DFT results

homogeneous gas-phase silylation step TiCl4 + SiH4 → Ti(SiH3)Cl3 + HCl by r2SCAN-D4//ωB97X-D3(BJ) (remark: not checked against measurements) => ΔH_rxn at 298 K 171.8 kJ mol⁻¹
asymmetric 21.8° grain boundary (1 -5 3)/(1 -17 5) (Σ21) in bcc W by RPBE (remark: not checked against measurements) => excess energy of the grain boundary per unit area 2.48 J/m²
V2N in P-31m, Cu diffusion via vacancies, substitutional on the V site, paired with a V vacancy, chemical potentials limited by the elemental phases or spontaneous vacancy formation, competing compounds neglected by DFT (r2SCAN) (remark: this method missed its lab check; diffusion in real samples may be far faster) => Ea for diffusion, equilibrium cv, V-rich 5.19 eV, Ea for diffusion, equilibrium cv, N-rich 3.55 eV
AlAs in F-43m, intrinsic stacking fault on (111), with 2×10²⁰ free electrons per cm³ by LDA on r2SCAN geometries (remark: not checked against measurements) => fault energy per unit area 25.2 mJ/m²